DFT results

Y2Fe12Co5 in R-3m | r2SCAN | V/N 13.5 A^3/atom
FeSn4 in P4/mmm, no spin | r2SCAN | V/N 22.7 A^3/atom
Hf3PSe3 in I4132 | r2SCAN+rVV10 | V/N 20.9 A^3/atom
orthorhombic LiGe2N3 in Cmc21, no. 36 | HSE06 | V/N 11.0 A^3/atom
triclinic Sr4GeN4 in P-1, no. 2, without spin polarization | r2SCAN+rVV10 | V/N 17.8 A^3/atom
tetragonal MgCu2La2O6 in I4/mmm, no. 139 | r2SCAN+U | V/N 12.2 A^3/atom
kesterite copper magnesium tin sulfide | r2SCAN+rVV10 | V/N 20.4 A^3/atom
triclinic GaSi2O6 in P-1, no. 2 | r2SCAN+rVV10 | V/N 12.5 A^3/atom
orthorhombic HfAg2F7 in Cmcm, no. 63 | r2SCAN | V/N 15.0 A^3/atom
Ba3Hf2O7 in I4/mmm | r2SCAN+rVV10 | V/N 15.7 A^3/atom
NbGeSb in P4/nmm | r2SCAN | V/N 19.1 A^3/atom
trigonal Pa2PrO6 in P-3m1, no. 164 | r2SCAN | V/N 13.9 A^3/atom
Mn2FeGa in Imm2 | r2SCAN | V/N 13.0 A^3/atom
rhombohedral AgNdO2 in R-3m, no. 166 | r2SCAN | V/N 18.5 A^3/atom
Sb3Se4 in C2/m | r2SCAN+rVV10 | V/N 27.6 A^3/atom
Cu3NbTe2Se2 in Cmm2 | HSE06 | V/N 25.4 A^3/atom